DFT results

1. SiGe7 [I-42m, No. 121]: PET-OMat-S (machine-learned potential) heat of formation 0.01 eV per atom
2. scandium cadmium carbide Sc2Cd2C [R-3m, No. 166]: HSE06 calculated E_gap 0.00 eV